Computed values

Within rev-vdW-DF2, a V monomer on the bare TiN(111) surface with Ti termination is found to have a distance to the closest Ti atom at the transition state for the easiest surface hop of 2.54 Å, a height above the topmost atom of the clean surface at the saddle point of the lowest-barrier hop of 1.99 Å, a Bader charge at the saddle point for the most favorable hop of -0.29 e and a size of the adatom's Hirshfeld spin moment at the activated state of the easiest hop of 2.78 Bohr magnetons.